titania(010) slab (No. 62), film thickness 5.7 Å; PBE; EA: 4.39 eV; vs measured: TiO2 (rutile, P42/mnm): electron affinity = 4 eV (single crystal, derived from Au barrier height, assuming effective mass 9 m0, Au Schottky barrier)
CdZnSn2O6 (No. 146); PW91; theoretical max. energy gap near E_F: 1.323 eV; theoretical ε(lowest unoccupied) − ε(highest occupied): 1.323 eV
HgZnSSe (No. 160), neutral antisite Hg on the S sublattice (Hg_S), 28-atom simulation cell, with respect to the elemental phases; PBE+D3(BJ) (remark: doubtful: it includes the strain energy of another functional's geometry); energy of formation: 2.62 eV
ordered Ge0.5Si0.5O2(010) slab (No. 65), film thickness 12.3 Å; PBE+D3 (remark: doubtful: it includes the strain energy of another functional's geometry); surface energy σ: 1.22 J/m2